formula, system, theory, remark, result
"hydroxylated monoclinic ZrO2(-111), with 4.5 bridging OH per nm²", "C atom (bonded to H and 2 C, and to Zr of the surface) of intact adsorbed MgCp2, coverage 0.75 per nm²", HSE06 ΔSCF on r²SCAN+rVV10 geometries, "not checked against measurements; partly dissociated, with a bond stretched by over 18%; a bond of the surface opens", "core-level C 1s binding-energy shift (relative to C bonded to H, 2 C and Mg in gaseous MgCp2) -1.97 eV"
hydroxylated anatase TiO2 (001) facet with 4.7 singly coordinated OH groups per nm², "C atom (in C4H9O; bonded to 3 H and C; one of 3 alike) of the adsorbed product of the step OH* + tBuOH → OtBu* + H2O, 0.78 nm⁻² coverage", HSE06 ΔSCF on r²SCAN+rVV10 geometries, not checked against measurements; the real surface's full reconstruction is left out; the product may have lower forms, core-level C 1s binding-energy shift (relative to C bonded to 3 H and C in gaseous tBuOH) -0.63 eV